crystal; space group; theory; remark; Pugh's ratio B/G; longitudinal acoustic velocity [km s⁻¹]; sound velocity v_T (shear mode) [km s⁻¹]; mean sound velocity v_m [km s⁻¹]; Θ_D [K]; minimum lattice thermal conductivity [W/mK]
rhombohedral ScNaS2; R-3m, no. 166; DFT (r2SCAN); -; 1.47; 6.31; 3.77; 4.17; 457; 1.0
monoclinic Hg5I2; C2/m, no. 12; r2SCAN+rVV10; -; 2.24; 1.93; 1.02; 1.14; 108; 0.22
Ca2AlGe; Amm2; DFT (r2SCAN); metallic, and in good metals electrons carry most of the heat; 1.28; 5.72; 3.54; 3.90; 390; 0.80
monoclinic VMnCa2O6; P2_1/m, no. 11; r2SCAN+U; -; 1.86; 8.10; 4.54; 5.05; 678; 1.9
tetragonal GaHg2AgS4; I-42m, no. 121; DFT (r2SCAN); -; 3.72; 3.71; 1.65; 1.86; 193; 0.47
LiEuSb; Pnma; r2SCAN+rVV10; -; 1.20; 3.68; 2.31; 2.54; 257; 0.53
monoclinic GaFeMn4; C2/m, no. 12; DFT (r2SCAN); metallic, and in good metals electrons carry most of the heat; 1.41; 5.17; 3.12; 3.45; 434; 1.1
LaRuSb2; P4/nmm; r2SCAN+rVV10; metallic, and in good metals electrons carry most of the heat; 1.75; 4.28; 2.44; 2.71; 276; 0.60
orthorhombic GaCuPtPd; Pmmm, no. 47; DFT (r2SCAN); metallic, and in good metals electrons carry most of the heat; 2.62; 4.72; 2.37; 2.66; 330; 0.91
orthorhombic Zn3AuCa4; Pmm2, no. 25; DFT (r2SCAN); metallic, and in good metals electrons carry most of the heat; 2.35; 3.71; 1.93; 2.16; 218; 0.48
triclinic GaBi25O39; P1, no. 1; DFT (r2SCAN); -; 1.58; 3.14; 1.84; 2.04; 238; 0.58
Sr3LaCu4O8; Pmc21; DFT (r2SCAN); -; 2.30; 5.53; 2.90; 3.24; 402; 1.1
rhombohedral Y6TeS12; R-3, no. 148; DFT (r2SCAN); -; 2.86; 5.14; 2.51; 2.82; 291; 0.68
MnNi2Pd; P4/mmm; DFT (r2SCAN); metallic, and in good metals electrons carry most of the heat; 2.04; 5.62; 3.06; 3.41; 438; 1.2
AgW2O2F9; P2/c; r2SCAN+rVV10; -; 1.86; 2.63; 1.47; 1.64; 207; 0.56
trigonal V2PaKO8; P-3m1, no. 164; DFT (r2SCAN); -; 1.79; 3.70; 2.09; 2.33; 264; 0.64